Computed values

Calculations on the neutral point defect V_Ba (next to 4 Au and 3 Cu) in Ba2AuCu [Pmc21, #26] (32-atom host supercell) with BEEF-vdW yield a density of states within about 0.4 eV of the Fermi level of 0.675 states/eV per atom.